Simulation summary

| Formula | System | Functional | Remark | Change in adsorption energy from the clean surface (positive if weaker) [eV] |
|---|---|---|---|---|
| CHOH_ad on the ruthenium (10-15) facet already bearing Cp ligands at a surface density of 1.8 nm⁻² | lateral cell area: 1.69 nm² | optB88-vdW//rev-vdW-DF2 | the same calculation in rev-vdW-DF2 missed its lab check on clean surfaces; the clean surface's cell may differ in width | -0.08 |
| NH3 adsorbed on Rh(111) precovered with 1.9 (MeCp) per nm² | 1.57 nm² cell | rev-vdW-DF2 | this method missed its lab check on clean surfaces; the clean surface's cell may differ in width | 0.26 |